First-principles data

With r2SCAN ΔSCF, we obtain for an O atom (neighbours Ga at 1.81 Å (which has 4 O), Ga at 1.89 Å (5 O), Ga at 1.96 Å (5 O); 2.74 Å from the defect) at an O vacancy holding one H (charge +1; as H on metal; the missing O was bonded to 3 Ga; nearest metals Ga at 1.9 Å, Ga at 2.0 Å, Ga at 2.1 Å, Ga at 3.0 Å and Ga at 3.5 Å) in amorphous Ga-Zn mixed oxide with a molar Ga-to-Zn ratio of 5:1 (remark: not checked against measurements; a learned potential made the glass; without the cell's charged background, about 0.2 eV higher per unit of positive charge) a ΔBE(O 1s) relative to the O mean in the defect-free film of -0.28 eV. Calculations on an O atom (in a molecule with no bond to the surface; bonded to C; accepting 2 H bonds from O) of intact adsorbed HCHO on amorphous SiO2 with 4.1 OH per nm² (coverage 0.69 per nm²) with r2SCAN ΔSCF on r2SCAN+rVV10 geometries (remark: not checked against measurements; one small patch, and a learned potential made the glass; the surface is metastable, as it has a lower form; at best metastable, as a reacted form is lower; less sure, as electrons probably drifted into a level that the hole pulls down) yield a chemical shift ΔE_b of the oxygen 1s binding energy relative to oxygen bonded to carbon in HCHO vapour of 0.15 eV and a screening contribution to the O 1s binding energy shift with respect to O bound to C in gaseous HCHO of -1.43 eV. With r2SCAN ΔSCF, we obtain for gold replacing zirconium (Au(Zr)) in baddeleyite (zirconium(IV) oxide) (charge +1, atom: O with 1 Au at 1.98 Å and 2 Zr at 2.12 to 2.15 Å, 2.0 Å from the defect) (remark: such values missed their lab check) an O 1s XPS chemical shift vs. the equivalent site in the defect-free crystal of 0.97 eV, an O 1s binding energy minus its site-averaged value in the defect-free lattice of 0.74 eV, an initial-state O 1s binding-energy shift with respect to the corresponding site in the pristine crystal of 1.54 eV and a ΔE_B(O 1s) due to final-state effects (vs. the same site in the pristine host) of -0.57 eV. With HSE06 ΔSCF on r2SCAN geometries, we obtain for an O atom (neighbours Ga at 1.78 Å (which has 4 O), Ga at 1.83 Å (5 O)) in a-Ga2O3 (sample 7, generated by quenching, no defect introduced) (remark: not checked against measurements; a learned potential made the glass) a ΔBE(O 1s) relative to the O mean in the defect-free film of -0.40 eV. Calculations on an O atom (neighbours Ga at 1.84 Å (which has 4 O), Ga at 1.84 Å (4 O), Ga at 1.89 Å (5 O)) in amorphous In-Ga oxide (In:Ga = 1:2) (defect-free, quenched sample 3) with HSE06 ΔSCF on r2SCAN geometries (remark: not checked against measurements; a learned potential made the glass) yield a ΔBE(O 1s) relative to the O mean in the defect-free film of 1.14 eV. With HSE06 ΔSCF on r2SCAN geometries, we obtain for an oxygen–gallium defect pair (O(i)–Ga(Si)) in zinc-blende SiGe (an ordered alloy, charge -1, atom: O with 1 Si at 1.61 Å and 1 Ge at 1.82 Å, part of the defect) (remark: such values missed their lab check; one k-point can split like atoms by about 0.3 eV) an O 1s XPS chemical shift vs. interstitial O (q = 0) of -0.39 eV. Calculations on an O atom (neighbours In at 2.09 Å (which has 6 O), In at 2.14 Å (5 O), In at 2.22 Å (5 O); 2.62 Å from the defect) at interstitial H (charge -1; as H on metal; nearest metals Zn at 1.7 Å, In at 2.0 Å, Zn at 2.5 Å, In at 3.1 Å and In at 3.3 Å) in amorphous In-Zn mixed oxide with a molar In-to-Zn ratio of 2:1 with HSE06 ΔSCF on r2SCAN geometries (remark: not checked against measurements; a learned potential made the glass; usually not the lowest form at this charge; includes a lasting rearrangement of the glass; without the cell's charged background, about 0.2 eV higher per unit of positive charge) yield a ΔBE(O 1s) relative to the O mean in the defect-free film of -0.75 eV. With r2SCAN ΔSCF, we obtain for an O atom (neighbours Ga at 1.79 Å (which has 4 O), Ga at 1.95 Å (5 O), Zn at 1.97 Å (4 O)) in amorphous In-Ga-Zn oxide (In:Ga:Zn = 1:4:1) (defect-free, quenched sample 6) (remark: not checked against measurements; a learned potential made the glass) a ΔBE(O 1s) relative to the O mean in the defect-free film of -0.30 eV.